First-principles data

Compound; Space group; Theory; States at the Fermi level per eV per atom of its element (Ti 3d); States at the Fermi level per eV per atom of its element (Nb 4d); States at the Fermi level per eV per atom of its element (In 5s); States at the Fermi level per eV per atom of its element (In 5p)
InNbTi; C2/m; r²SCAN; 0.90; 0.72; 0.026; 0.34